H3PO4 pathway for Si–O cleavage of the SiO_xN_y model cluster Si(NHSiH3)(OSiH3)(OH)-OSiH3 in water, with 3 extra explicit water molecules and 1 M etchant, via an associative route by r2SCAN-D4/SMD//B3LYP-D4 (remark: this method missed its lab check; no saddle was found, so a constrained structure stands in for it) → Gibbs energy of the first transition state relative to the separated reactants (Si-O forms, 25 °C) 48.3 kJ/mol